Computed values

## ZrTiN2 (Pmmn), neutral Ti vacancy, 32-atom supercell, elemental reference states
PBE results
formation enthalpy: 3.20 eV

## delafossite copper indium oxide (R-3m), neutral In-on-Cu antisite, 28-atom supercell, elemental reference states
AM05 results
remark: doubtful: it includes the strain energy of another functional's geometry
formation enthalpy: -0.20 eV

## Sn3Ge3N8 (P-6), neutral N vacancy (next to 2 Ge and 1 Sn), 28-atom supercell, elemental reference states
PET-OMAD-S (machine-learned potential) results
formation enthalpy: 1.58 eV

## WMoTe4 (P-6m2), neutral Te vacancy (next to 3 W), 24-atom supercell, elemental reference states
optB88-vdW results
remark: doubtful: it includes the strain energy of another functional's geometry
formation enthalpy: 2.81 eV

## RuCo2PtAl4 (Cmmm), neutral Co-on-Pt antisite, -1.5% biaxial strain in the (001) plane ({100} in the parent tetragonal cell), 32-atom supercell, referenced to the pure elements
MACE-MPA-0 (machine-learned potential) results
formation enthalpy: 0.96 eV

## Co5Pd (Cm), neutral Pd-on-Co antisite (site 2 of 5), 36-atom simulation cell, Pd-rich chemical potentials
PBEsol results
formation enthalpy: 0.25 eV

## A7 elemental antimony, neutral C in an interstitial position, 32-atom supercell, elemental reference states
PBE results
formation enthalpy: 3.50 eV

## SnSiO4 (I41/amd), neutral Sn vacancy, 36-atom supercell, elemental reference states
PBE results
formation enthalpy: 11.62 eV

## Ga13C2 (R-3m), neutral H interstitial, 30-atom cell, Ga-rich
PBE+D3 results
remark: doubtful: it includes the strain energy of another functional's geometry
formation enthalpy: 0.23 eV

## Zn2Hg2S3Se (Pmm2), neutral S vacancy (site 2 of 2), 32-atom cell, from the pure elements
PET-OMAD-S+D3(BJ) (machine-learned potential) results
formation enthalpy: 1.84 eV

## Ga3Al2As4Sb (Cm), neutral Sb-on-Ga antisite (site 1 of 3), 30-atom supercell, elemental reference states
PBE results
formation enthalpy: 2.13 eV

## FeCoNi (P3m1), neutral Ni-on-Fe antisite, under +1.5% of biaxial strain in the (0001) plane, 27-atom cell, from the pure elements
PET-OMat-S (machine-learned potential) results
formation enthalpy: -0.23 eV

## C11b Hf2Cu, neutral H in an interstitial position, 27-atom supercell at -0.8% equibiaxial strain parallel to (001), Cu-rich growth conditions
PBEsol results
formation enthalpy: -0.47 eV

## Zr5CuSn3 (P63/mcm), neutral Cu interstitial, 36-atom cell, from the pure elements
PBE results
formation enthalpy: 2.05 eV

## Pt4Se5Te3 (P3m1), neutral Te-on-Pt antisite (site 1 of 4), 36-atom supercell, elemental reference states
revTPSS results
remark: doubtful: it includes the strain energy of another functional's geometry
formation enthalpy: 1.68 eV

## HfZrGeSnO8 (I-4), neutral Li in an interstitial position, 24-atom supercell, elemental reference states
PET-OMat-S (machine-learned potential) results
formation enthalpy: 0.19 eV

## Hf2CSn MAX phase (P63/mmc), neutral Sn vacancy, 32-atom cell, from the pure elements
PBE results
remark: doubtful: it includes the strain energy of another functional's geometry
formation enthalpy: 1.90 eV

## NbZrO4 (P-4m2), neutral Nb self-interstitial, -2.4% biaxial (001) strain, 24-atom supercell, elemental reference states
MACE-MPA-0 (machine-learned potential) results
formation enthalpy: 5.81 eV

## graphite (C) (P63/mmc), neutral C vacancy (site 2 of 2), 36-atom cell, from the pure elements
LDA results
remark: doubtful: it includes the strain energy of another functional's geometry
formation enthalpy: 8.19 eV

## Ge5SiN8 (I-4), neutral Ge vacancy (site 1 of 2), 28-atom supercell, elemental reference states
PBEsol results
formation enthalpy: 8.42 eV

## Tl3SbS3 (R3m), neutral Sb vacancy, 28-atom supercell, elemental reference states
PET-MAD-S 1.6 (machine-learned potential) results
formation enthalpy: 3.21 eV

## In5NAs4 (Cm), neutral In self-interstitial, 30-atom supercell, elemental reference states
PET-OMat-S (machine-learned potential) results
formation enthalpy: -0.52 eV

## Ge7Si3 (Cm), neutral Ge self-interstitial, 30-atom simulation cell, Si-rich chemical potentials
PET-OMAD-S (machine-learned potential) results
formation enthalpy: 3.03 eV

## Cd2Zn2S3Se (P3m1), neutral Cd vacancy (site 2 of 2), 32-atom supercell, elemental reference states
LDA results
remark: doubtful: it includes the strain energy of another functional's geometry
formation enthalpy: 3.98 eV

## NbWS2Se2 (P-6m2), neutral W vacancy, 24-atom supercell, elemental reference states
PBE+D3(BJ) results
formation enthalpy: 4.67 eV

## CaPd2P2 (I4/mmm), neutral Ca vacancy, 25-atom supercell, elemental reference states
PBEsol results
formation enthalpy: 3.42 eV

## GaAlO3 (R32), neutral Ga vacancy, 40-atom supercell, elemental reference states
MACE-MPA-0 (machine-learned potential) results
formation enthalpy: 8.88 eV

## InGa4N5 (R3m), neutral Ga vacancy (site 4 of 4), 30-atom supercell, elemental reference states
PBE results
formation enthalpy: 6.73 eV

## NbW3S8 (Pmm2), neutral W vacancy (site 2 of 3), 24-atom supercell, elemental reference states
r2SCAN+D3(BJ)-ATM+SOC results
remark: doubtful: it includes the strain energy of another functional's geometry
formation enthalpy: 6.44 eV

## TiMoTe4 (P-6m2), neutral O in an interstitial position, 24-atom supercell, elemental reference states
rev-vdW-DF2 results
formation enthalpy: -2.70 eV

## CdMg2O3 (I-4m2), neutral Mg vacancy, 30-atom cell, from the pure elements
PBE results
formation enthalpy: 8.23 eV

## wurtzite SnC (P63mc), neutral Sn-on-C antisite, 36-atom cell, C-rich
PBE+D3 results
remark: doubtful: it includes the strain energy of another functional's geometry
formation enthalpy: 1.16 eV